Computed values

Calculations on In3GaP3Sb (R3m) (+3% uniaxial strain along [1-100], other dimensions held) with DFT-r2SCAN yield a mean NN distance of 2.533 Å, a minimum first-shell distance around Sb of 2.632 Å and a first-shell Sb bond distance (max.) of 2.848 Å. With DFT-PBEsol, we obtain for KGdPo2 (P63/mmc) a net magnetic moment μ of 1.75 Bohr magnetons per atom. Calculations on Be2Zn3SSe4 (R3m) (2 GPa) with SevenNet-0 (machine-learned potential) yield an average volume per atom of 19.9 Å³/atom. With r2SCAN0, we obtain for CaGeTe2 (R-3m) a calculated direct gap Eg,dir of 2.863 eV. Calculations on Ti3S2Se4 (P3m1) with r2SCAN+D3(BJ) (remark: without LO-TO splitting) yield a highest phonon wavenumber at q = 0 (without LO–TO splitting) of 366 cm-1. Calculations on Al2NP (P3m1) with PET-OMat-S (machine-learned potential) (remark: without LO-TO splitting) yield a highest phonon wavenumber at q = 0 (without LO–TO splitting) of 629 cm-1. Calculations on W2CoIr3 (R-3m) with DFT-HSE06 (remark: not the ground state) yield a ΔEf of 0.17 eV per atom. Calculations on Ti2CrN (R-3m) with DFT-PBEsol (remark: without LO-TO splitting) yield a highest phonon wavenumber at q = 0 (without LO–TO splitting) of 591 cm-1. Calculations on Mg5ZnO6 (P4/mmm) (6 GPa) with DFT-r2SCAN yield a calculated direct gap Eg,dir of 4.836 eV. With OFR2, we obtain for FeGeN2 (P63/mmc) a density of states within about 0.2 eV of the Fermi energy of 0.391 states/eV per atom, a spin polarization near the Fermi level of -18.92 % and a maximum site-projected spin moment of 1.558 μB. Calculations on ordered Sn0.75Ge0.25Se (Cm) (0.5 GPa) with DFT-r2SCAN yield a lowest zone-centre optic mode frequency (negative when imaginary) of 18.90 cm-1. Calculations on BaVF6 (R-3m) with DFT-HSE06 yield a ΔEf of -3.56 eV per atom. With DFT-r2SCAN, we obtain for TaCrC (P3m1) a ΔEf of -0.25 eV per atom. With MACE-MPA-0 (machine-learned potential), we obtain for Nb2TaVC4 (R-3m) a ΔEf of -0.51 eV per atom. Calculations on AuBGeO4 (I-4) with DFT-r2SCAN (remark: doubtful) yield a directional harmonic mean hole mass ⟨1/mh*⟩⁻¹ of 3.148 m0. With DSH, we obtain for KInO2 (P63/mmc) ((11-20)-plane biaxial strain: -1%) a calculated bandgap energy of 5.24 eV.